Simulation summary

rev-vdW-DF2 predicts that MoSeTe [P-3m1] (-2.4% biaxial strain in the (0001) plane) has a cell volume per atom of 22.0 Å³/atom.
SevenNet-l3i5 (machine-learned potential) predicts that HfTaC [P3m1] has a cell volume per atom of 15.2 Å³/atom.
PBE predicts that tetragonal barium titanium tin oxide Ba2TiSnO6 [P4/mmm] (-3% biaxial strain parallel to (001)) has a cell volume per atom of 13.3 Å³/atom.
PET-OMat-S+D3(BJ) (machine-learned potential) gives tetragonal mercury zinc selenide Hg2ZnSe3 [I-4m2] a cell volume per atom of 27.1 Å³/atom.
PBE+D3(BJ) predicts that monoclinic SnGeGaSb3Te8 [Pm] (-2.4% uniaxial deformation along [010]) has a cell volume per atom of 28.7 Å³/atom.
GFN1-xTB (tight binding) gives tetragonal ordered Si0.5Ge0.5 [I-4m2] (at 2 gigapascals) a cell volume per atom of 17.6 Å³/atom.
PBEsol predicts that trigonal magnesium cadmium zinc oxide MgCd2ZnO4 [P3m1] has a cell volume per atom of 14.0 Å³/atom.
PBEsol gives tetragonal ordered Si1.5Ge0.5C [I-4m2] a cell volume per atom of 13.3 Å³/atom.